{"compound": "KHg(HF2)F4", "space_group": "P-1", "method": "r2SCAN", "potassium 3p occupation number per atom": 6.0, "centroid of the occupied K 3p PDOS (E_VBM = 0) [eV]": -9.28, "mercury 5d occupation number per atom": 9.1, "centroid of the occupied Hg 5d PDOS (E_VBM = 0) [eV]": -6.18, "hydrogen 1s occupation number per atom": 0.3, "centroid of the occupied H 1s PDOS (E_VBM = 0) [eV]": -4.77}
{"compound": "Tl3Fe2Se4", "space_group": "C2/m", "method": "r2SCAN+rVV10", "thallium 6s occupation number per atom": 1.9, "centroid of the occupied Tl 6s PDOS (E_VBM = 0) [eV]": -4.70, "thallium 6p occupation number per atom": 1.0, "iron 3d occupation number per atom": 6.4, "centroid of the occupied Fe 3d PDOS (E_VBM = 0) [eV]": -3.51, "selenium 4p occupation number per atom": 4.6}